At the mBEEF level, Pt$_2$IBr$_2$Cl$_3$ (#9) (remark: doubtful: it includes the strain energy of another functional's geometry) shows an energy of mixing from PtI2Br and PtBrCl2 in the C2/c structure of -14.12 meV/atom.